Computed values

Task: estimate the r2SCAN-D4/SMD//B3LYP-D4 result for the Ge wet-etch step modeled by Ge-Ge cleavage of the GeH(GeH₃)F-GeH₃ cluster with F⁻(aq) (3 additional explicit H₂O, etchant at 1 mol L⁻¹, associative reaction path) (remark: this method missed its lab check; ωB97M-V's barriers for Ge and SiGe are far above those from measured etch rates).
Answer: overall free-energy barrier ΔG‡ (25 °C, largest climb from the reactants or any earlier minimum) 118.7 kJ/mol and log10 of the Eyring rate constant per bond (s⁻¹) at 25 °C and 1 M etchant -8.0

Q: What does DFT-r2SCAN give for a substitutional Ru impurity at the Ti site in cubic titanium nitride (TiN) (Fm3̄m, no. 225) (Δμ_i ≤ 0 and vacancy E_f ≥ 0 as the only bounds on the rich limits, no limits from other compounds) (remark: not checked against measurements)?
A: The E_sol(Ru), Ti-rich, μ_Ru = E_bulk(Ru) is 4.07 eV and the E_sol(Ru), N-rich, μ_Ru = E_bulk(Ru) is 1.85 eV.

Q: What does LC-ωPBE-D3(BJ)/SMD//B3LYP-D4 give for the aqueous-phase hydrolysis of the Sc-O linkage by water in the ScF₂(H₂O)-OSc(OH)₂(H₂O) cluster representing Sc₂O₃ (pure-water hydrolysis, 3 explicit water molecules added) (remark: this method missed its lab check; the metal has fewer neighbors than in many solids, so may react far more easily than its film; the metal may hold too few waters; ωB97M-V's barriers on metals are below measured ones; forms with a further bridge, which can be much lower, were left out)?
A: The overall free-energy barrier ΔG‡ (25 °C, largest climb from the reactants or any earlier minimum) is 52.7 kJ/mol and the lg(k/s⁻¹) per bond from Eyring theory in pure H2O at 25 °C is 3.6.

Task: estimate the PBE0-D3(BJ) result for the gas-phase reaction SbMe2Ph → SbMe2 + Ph.
Answer: reactant Sb-C distance to the leaving group 2.150 Å, Σ(Wiberg-Mayer bond orders) to the leaving ligand 0.90, reciprocal of the compliance constant of the bond that breaks 220 N/m, Bader charge of the leaving ligand in the reactant -0.40 e and ΔE_elec for dissociation into unrelaxed fragments 304 kJ/mol

Task: estimate the r2SCAN-D4//ωB97X-D3(BJ) result for the gas-phase dissociative electron attachment e⁻ + AlMe2(OtBu) → AlMe(OtBu) + CH3⁻ (remark: not checked against measurements).
Answer: 0 K thermochemical threshold energy 3.36 eV

Task: estimate the r2SCAN-D4//ωB97X-D3(BJ) result for electron-impact dissociative attachment of Si(O)H(OH) gas forming SiH(OH) and O⁻ (remark: not checked against measurements).
Answer: 0 K thermochemical threshold energy 4.97 eV

Q: What does r2SCAN+rVV10 give for wurtzite GaN with Ca on 25% of the cation sites and Ta on 12.5% of the cation sites (stress-free, one quasi-random Ga30Ca12Ta6N48 cell)?
A: The mean in-plane Born effective charge of Ga (plane normal to c) is 2.78 e, the mean Born dynamical charge of Ga along [0001] or [001] (c axis) is 2.72 e, the mean in-plane Born effective charge of Ta (plane normal to c) is 3.82 e, the mean Born dynamical charge of Ta along [0001] or [001] (c axis) is 3.88 e, the mean in-plane Born effective charge of Ca (plane normal to c) is 2.14 e and the mean Born dynamical charge of Ca along [0001] or [001] (c axis) is 2.32 e.

Task: estimate the HSE06 ΔSCF on r2SCAN geometries result for a Zn atom (neighbours O at 1.91, 1.91, 1.97 and 2.39 Å; nearest metal Ga at 2.84 Å; 2.69 Å from the defect) at an O vacancy (charge +2; the missing O was bonded to 1 In, 1 Ga and 1 Zn; nearest metals In at 2.2 Å, Ga at 2.4 Å, Zn at 2.7 Å, Zn at 2.8 Å and In at 3.2 Å) in amorphous form of InGaZnO₄ (remark: not checked against measurements; a learned potential made the glass; without the cell's charged background, about 0.2 eV higher per unit of positive charge).
Answer: Zn 2p core-level binding energy shift relative to the Zn average in the defect-free film 0.79 eV

Q: What does r2SCAN+rVV10 give for the originally bare (0001) face of alpha-Al₂O₃ after uptake of 5.1 HBr molecules per square nanometer (simulation cell with a 1.37 nm² cross-section parallel to the surface)?
A: The mean Bader charge of added H bonded to 1 O is 0.62 e and the mean bonded H-O interatomic distance, added H attached to 1 O is 0.975 Å.

Task: estimate the transition-state theory on PBEsol with r2SCAN+rVV10's prefactor result for a single Ru adatom on Mg(0001) (remark: the same calculation in r2SCAN+rVV10 missed its lab check on barriers; the adatom is metastable, as it's lower once it enters or rearranges the surface; functionals disagree on its spin; the prefactor is assumed, and may be tenfold off; only a scale, as the barrier is under 3 kT).
Answer: per-path rate constant for adatom exchange with a surface atom at 25 °C 4.3e+11 s⁻¹, per-path rate constant for adatom exchange with a surface atom at 100 °C 6.2e+11 s⁻¹, per-path rate constant for adatom exchange with a surface atom at 250 °C 9.2e+11 s⁻¹ and per-path rate constant for adatom exchange with a surface atom at 400 °C 1.1e+12 s⁻¹

Q: What does DFT-r2SCAN give for tetragonal Li₂LaTa₂O₇ (I4/mmm, no. 139) (at the r2SCAN equilibrium geometry)?
A: The G/A (ballistic) across (001) is 0.00872 ×10¹⁵ S/m², the G/A (ballistic) across (100) is 0.235 ×10¹⁵ S/m², the G/A (ballistic) across (110) is 0.247 ×10¹⁵ S/m², the G/A (ballistic) across (101) is 0.230 ×10¹⁵ S/m² and the G/A (ballistic) across (111) is 0.244 ×10¹⁵ S/m².

Task: estimate the DFT-r2SCAN result for an In atom (bonded to 5 O; to 6 O without the defect; 2.56 Å from the defect) at an O vacancy holding two H (charge +2; as one H on metal and a hydroxyl; the missing O was bonded to 3 In and 1 Zn; nearest metals In at 2.1 Å, In at 2.1 Å, In at 2.6 Å, Zn at 2.7 Å and In at 3.6 Å) in amorphous InGaZnO_x (In/Ga/Zn molar ratio 5/1/3) (remark: such values missed their lab check, which had only other elements; a learned potential made the glass; includes a lasting rearrangement of the glass; the sign means little, as η is near 1).
Answer: ¹¹⁵In quadrupolar coupling constant C_Q -157 MHz and electric-field-gradient (EFG) asymmetry η 0.99

Q: What does RPBE ΔSCF on r2SCAN+rVV10 geometries give for a C atom (bonded to F, and to 3 Cu of the surface) of intact adsorbed CF on adsorbate-free Cu(111) (adsorbate coverage of 1.14 per nm²) (remark: its lab check passed, but had no case like this)?
A: The C 1s binding energy (referenced to the Fermi level, calibrated to one measured line) is 284.64 eV.

Task: estimate the ωB97M-V//r2SCAN+rVV10 result for the reaction O-Si(nPr)Cl2* + H → O-SiCl2* + C3H8 (ligand's removal by a hydrogen atom; following O-H* + Si(nPr)Cl3 → O-Si(nPr)Cl2* + HCl; the grafted Si is bonded to one O of the surface) on OH-terminated α-cristobalite SiO₂(101), 4.9 single SiOH/nm² (cell cross-section 1.63 nm² parallel to the surface) (remark: not checked against measurements).
Answer: activation energy with respect to the adsorbed reactant 1.26 eV, apparent activation energy (TS relative to the separated reactants) 1.34 eV, E_b,rev from an intermediate state 1.89 eV and overall barrier height, largest energy difference between any state and a later, higher one, counting desorption 1.34 eV

Q: What does DFT (LDA) give for Hf₀.₅Zr₀.₅O₂ in the polar orthorhombic phase (space group Pca2_1, No. 29) with uncompensated V_O on 3.12% of O sites (ε_biax = 0%, (111) film, one Hf₁₆Zr₁₆O₆₂ SQS, monodomain, axes: 1 long, 3 along P (P = 0 in fluorite)) (remark: not checked against measurements)?
A: The clamped-film piezoelectric coefficient d33,f along the film normal is -2.29 pm/V.

Q: What does rev-vdW-DF2 give for *CH₃CH₂CH₂CH₂ → *CH₃CH₂CHCH₂ + *H over Ru(101̄1)?
A: The r(C···H) of the scissile bond in the transition structure is 1.51 Å, the absolute value of the transition-state imaginary frequency, frozen slab is 864 cm⁻¹, the transition-state net Bader charge of the adsorbate is -0.27 e and the zero-point energy correction to the forward activation energy is -0.10 eV.

Q: What does r2SCAN+rVV10 give for wurtzite GaN containing 8.33 at.% yttrium relative to total cations ((0001) growth plane, 0% biaxial strain, disorder represented by a single quasi-random Ga₄₄Y₄N₄₈ supercell) (remark: not checked against measurements)?
A: The piezoelectric coupling coefficient k_t^2 is 3.6 %.

Q: What does DD-PBE0 on r2SCAN+rVV10 geometries give for perovskite SrTiO3 with 1 Na for Sr and 1 F for O in 4 formula units (lowest arrangement found, stress-free, space group Cm) (remark: not checked against measurements)?
A: The theoretical energy gap is 3.6 eV.

Q: What does r2SCAN+rVV10 with HSE06 band edges give for a N interstitial defect in wurtzite cadmium sulfide (P6₃mc, no. 186) (optimal growth conditions for doping, N at -1.03 eV on a chemical-potential scale where the pure element is 0) (remark: a lower state may be missing; an unsure finite-size correction; not checked against measurements)?
A: The formation energy E_f of the defect with charge +3 for a Fermi level at the top of the valence band is 3.55 eV.

Q: What does DFT-HSE06 give for a Cl interstitial defect in rhombohedral lanthanum aluminate (at the global minimum of its migration energy profile) (remark: rough, as the host's stress is far from linear; a rival form or path lies close; depends on the cell's size; not checked against measurements)?
A: The lowest of the three principal elastic dipole components, charge +1, Fermi level pinned to the VBM (positive = lattice dilation) is 21.2 eV, the intermediate principal value of the force dipole tensor (elastic dipole, positive for dilation of the crystal) in the +1 charge state, E_F at the valence band top is 31.1 eV and the largest principal elastic dipole component, q = +1, Fermi level referenced to and set at the VBM (positive sign for lattice dilation) is 49.6 eV.

Task: estimate the HSE06 on r2SCAN geometries result for an O atom (bonded to 2 In and 1 Zn at 1.87 to 2.12 Å) in amorphous In-Ga-Zn oxide (In:Ga:Zn = 4:2:3) (defect-free, quenched sample 6) (remark: such values missed their lab check; a learned potential made the glass).
Answer: ¹⁷O QCC (C_Q) 4.93 MHz

Q: What does rev-vdW-DF2 give for an ordered monolayer of the carboxylic acid C13H26O2 (R-COOH → RCOO* + ½ H2, R = dodecyl) on bare Mo(110) substrate (grafting density 4.77 molecules/nm², 1 per simulation cell) (remark: this kind of calculation missed its lab check; a carboxylate has bent over, and binds through its carbon too)?
A: The monolayer height, measured from the uncoated surface's highest atom to the molecules' highest atom with H omitted is 14.4 Å.

Task: estimate the B2GP-PLYP-D3(BJ)//ωB97X-D3(BJ) result for the gas-phase dissociation 2-C4F8 → CF3CFCF + CF3 (parent molecule: (E)-octafluoro-2-butene) (remark: not checked against measurements).
Answer: 0 K bond dissociation energy 4.34 eV

Task: estimate the r2SCAN + Boltzmann transport with a constant mean free path result for B2 CuZn (at the r2SCAN equilibrium geometry) (remark: this method missed its lab check).
Answer: ordinary low-field Hall coefficient R_H at 295 K (negative for electrons) 0.447 ×10⁻¹⁰ m³/C

Q: What does r2SCAN + transition-state theory give for interstitial H in amorphous Ga-Zn oxide (Ga:Zn = 5:1) (mean over samples) (remark: a learned potential made the glass; the activation energy is too high, to judge by measurements)?
A: The log₁₀(D / cm² s⁻¹) at 100 °C for E_F = E_CBM, including trapping at q = -1 is -18.6, the log₁₀(D / cm² s⁻¹) at 200 °C for E_F = E_CBM, including trapping at q = -1 is -15.0, the log₁₀(D / cm² s⁻¹) at 300 °C for E_F = E_CBM, including trapping at q = -1 is -12.6 and the log₁₀(D / cm² s⁻¹) at 400 °C for E_F = E_CBM, including trapping at q = -1 is -10.9.

Q: What does RPBE ΔSCF on r2SCAN+rVV10 geometries give for a surface Co atom (bonded to 9 Co, and to S of the adsorbate; 0.1 Å above the adsorbate-free surface's top heavy atom) beside reacted H2S (split into S (on Co) and 2 × H (on Co)) on bare Co(0001) (coverage 1.19 per nm²) (remark: other products may be lower; about the mean of a spin-split line)?
A: The ΔBE(Co 2p3/2) vs. the substrate peak is -0.04 eV.

Task: estimate the LC-ωPBE-D3(BJ)/SMD//B3LYP-D4 result for the Si(NH₂)₂F-NHSiH₃ + H₃PO₄ reaction in water (Si–N bond breaking, silicon nitride cluster model) (2 additional explicit H₂O, etchant at 1 mol L⁻¹, associative reaction path) (remark: this method missed its lab check; the change with temperature is unreliable; probably overstates the barrier, as another protonated group would leave first; ωB97M-V's Si-N barriers are far below those from measured etch rates).
Answer: log10 of the Eyring rate constant per bond (s⁻¹) at 80 °C and 1 M etchant 9.2 and log10 of the Eyring rate constant per bond (s⁻¹) at 160 °C and 1 M etchant 9.7

Q: What does B2GP-PLYP-D3(BJ)//ωB97X-D3(BJ) give for the gas-phase ion-pair formation e⁻ + GaMe2(NMe3) → GaMe(NMe3)⁺ + CH3⁻ + e⁻ (remark: not checked against measurements)?
A: The 0 K thermochemical threshold energy is 7.99 eV.

Task: estimate the DFT-r2SCAN result for a Ti vacancy defect in orthorhombic titanium disilicide (TiSi₂) (Fddd, no. 70) (a shortest, b intermediate, c longest) (remark: not checked against measurements).
Answer: activation volume of migration along the b axis 8.4 Å3, ν_0 (Vineyard), b-axis hop 31 THz and unstable-mode frequency (magnitude) at the saddle point for diffusion along the b axis 4.7 THz

Q: What does scalar-relativistic r2SCAN give for an isolated pair of neutral Ni and Y atoms (lowest electronic state found)?
A: The highest occupied one-electron energy level at an internuclear separation of 0.25 Å is -4.31 eV, the highest occupied one-electron energy level at an internuclear separation of 0.3 Å is -3.92 eV, the highest occupied one-electron energy level at an internuclear separation of 0.35 Å is -4.74 eV, the highest occupied one-electron energy level at an internuclear separation of 0.4 Å is -6.04 eV, the highest occupied one-electron energy level at an internuclear separation of 0.45 Å is -4.74 eV and the highest occupied one-electron energy level at an internuclear separation of 0.5 Å is -3.24 eV.

Task: estimate the DFT-r2SCAN result for an extra Al atom in organosilicate glass (SiCOH) with CH2 as a quarter of its bridges (charge +1, mean over cells) (remark: not checked against measurements; the glass is a bond-switching model; an electronic state is unsure).
Answer: barrier to diffuse 10 Å from its lowest-energy site 3.36 eV

Task: estimate the DFT (LDA) result for polar orthorhombic (Pca21) Hf0.5Zr0.5O2 with Gd on 6.25% of the cation sites and compensating vacancies on 1.56% of the O sites ((001) film at -3% biaxial strain, one quasi-random Hf15Zr15Gd2O63 cell, lowest unconstrained path found for polarization reversal in 32 formula units) (remark: not checked against measurements; the path passes a structure below both polar states).
Answer: energy barrier to polarisation reversal, ΔE_b 25.4 meV per formula unit